First-principles data

Q: What does r2SCAN give for HfNF [P2₁/c]?
A: The shear modulus G is 61.3 GPa, the elastic modulus is 163 GPa, the negative ratio of transverse to axial strain is 0.33, the density ρ is 9.45 g/cc, the bulk modulus is 149 GPa and the elastic anisotropy index Aᵁ is 3.8.

Task: estimate the r2SCAN result for Ba₅PdAg [P2₁/m].
Answer: Bader partial charge averaged over Ba sites 0.70 e, Bader partial charge averaged over Pd sites -1.76 e and Bader partial charge averaged over Ag sites -1.74 e

Task: estimate the r2SCAN result for SrCa₂PdPt₆B₂ [R3̄m].
Answer: average atomic basin volume of strontium from Bader analysis 15.5 Å3, average atomic basin volume of calcium from Bader analysis 13.6 Å3, average atomic basin volume of palladium from Bader analysis 20.7 Å3, average atomic basin volume of platinum from Bader analysis 20.9 Å3 and average atomic basin volume of boron from Bader analysis 6.5 Å3

Task: estimate the r²SCAN+rVV10 shifted to the HSE06 gap result for Ra2ZnSb2 [Ibam].
Answer: theoretical excess of the optical onset over the energy gap 0.25 eV, threshold energy for direct absorption of 10 per micrometer 1.91 eV, coefficient of direct absorption for 589 nm light 23 per μm and maximum theoretical PV efficiency for a 0.5-micrometer-thick absorber (direct absorption only) 24.9 %

Task: estimate the r²SCAN + SOC result for SeF [P1].
Answer: r²SCAN bandgap including SOC 2.07 eV

Task: estimate the r2SCAN result for Fe₅CoSi₂ [P4̄m2].
Answer: average volume per atom 11.0 Å³/atom

Task: estimate the r²SCAN+U result for Cs₂Cu₃HfF₁₂ [R3̄m].
Answer: net spin moment 0.00 μB per atom

Task: estimate the r2SCAN result for LiPbBiF₈ [I4̄].
Answer: electron effective mass in the ab plane 8.0 m_e and c-axis electron effective mass 6.0 m_e

Q: What does r2SCAN give for Sr₄PtCu₃ [Pmm2]?
A: The plasma frequency is 3.54 eV, the r.m.s. Fermi speed is 5.45 ×10⁵ m/s, the resistivity–mean free path product (ρλ) is 22.7 ×10⁻¹⁶ Ω m², the minimum unscreened plasma frequency is 2.36 eV, the largest principal plasma frequency is 4.50 eV and the ρλ product along the best axis is 14.4 ×10⁻¹⁶ Ω m².

Q: What does r²SCAN+rVV10 give for PuTeO₅ [Pbcm]?
A: The closest Pu–O contact distance is 1.75 Å and the closest Te–O contact distance is 1.90 Å.

Task: estimate the r2SCAN result for ordered AuIn₀.₅Al₁.₅ [P4̄m2].
Answer: indium electric field gradient (V_zz) -1.43 ×10²¹ V/m², quadrupole asymmetry parameter for indium 0.00, absolute value of the nuclear quadrupole coupling constant of indium 26.6 MHz and highest-frequency In NQR line 4.43 MHz

Task: estimate the r2SCAN result for Sr₂AuIn₆ [P3̄m1].
Answer: elastic stiffness constant C11 63.4 GPa, elastic stiffness constant C12 34.0 GPa, elastic stiffness constant C13 39.3 GPa, elastic stiffness constant C33 68.1 GPa, elastic stiffness constant C44 18.7 GPa and elastic stiffness constant C14 -2.6 GPa

Task: estimate the r²SCAN+rVV10 result for SnBi [I4̄m2].
Answer: interband contribution to ε_2 at 0.5 eV 104, interband contribution to ε_2 at 0.75 eV 67, interband contribution to ε_2 at 1 eV 62, interband contribution to ε_2 at 1.25 eV 38, interband contribution to ε_2 at 1.5 eV 28 and interband contribution to ε_2 at 2 eV 13

Task: estimate the r²SCAN shifted to the HSE06 gap result for K₃TiOF₅ [Cm].
Answer: refractive index along the b axis at 589 nm 1.47, refractive index n for 589 nm light polarised at 21° to the c axis 1.47 and real part of the refractive index at 589 nm with the electric field 55° off the a axis 1.60

Q: What does r2SCAN give for Na₂Tl₂IrO₆ [C2/m]?
A: The orbital-resolved DOS at E_F for Tl 6s (eV⁻¹ per Tl atom) is 0.017, the orbital-resolved DOS at E_F for Tl 6p (eV⁻¹ per Tl atom) is 0.059, the orbital-resolved DOS at E_F for Ir 5d (eV⁻¹ per Ir atom) is 1.60 and the orbital-resolved DOS at E_F for O 2p (eV⁻¹ per O atom) is 0.16.

Task: estimate the r2SCAN result for Zr₃TaMn₈ [Cm].
Answer: density of states at the Fermi level with spin-orbit coupling 0.73 per eV per atom and E_coh (SOC) 4.28 eV atom⁻¹